Formula	Symmetry	System	Method	E_vac − E_CBM [eV]
chalcopyrite GaAlAs2(110) slab	-	6.0-Å-thick slab	mBEEF	4.97
monoclinic Rb2Na3Br5(010) slab	#12	6.7-Å-thick slab	DFT-PBEsol	2.07
orthorhombic GaAl2PSb2(100) slab	#44	4.2-Å-thick slab	DFT (r2SCAN)	3.64
trigonal Ca2SnTe3(11-20) slab	#164	8.9-Å-thick slab	DFT-PBEsol	3.14
monoclinic YSbS3(010) slab	#11	12.2-Å-thick slab	DFT-PBEsol	3.71
tetragonal SrInN(100) slab	#129	3.8-Å-thick slab	vdW-DF2	1.69
Rb2TeBr6	I4/m	(101) surface, 12.4 Å film	DFT-PBEsol	4.06
rhombohedral KMg2Cd2As3(11-20) slab	#166	8.8-Å-thick slab	DFT (r2SCAN)	3.26